Computed values

[DFT-PBE] Pb1 Si1 (space group I-4m2, no. 119), cell parameters taken from SiSn: mean NN distance = 2.797 Å, Pb-site bond length averaged over the 6 nearest neighbours = 2.872 Å